r2SCAN+rVV10 with PBEsol's Born charges and ε∞ gives RP Ca$_5$Zr$_4$O$_{13}$ (σ = 0, space group Cmc2_1, a ≤ b in the ideal RP cell, single domain, T = 0 K, clamped lattice) (remark: not checked against measurements) an ε$_a$(0) of 27.0, a static permittivity in the b direction of 27.0 and a static k value in the c direction of 27.8.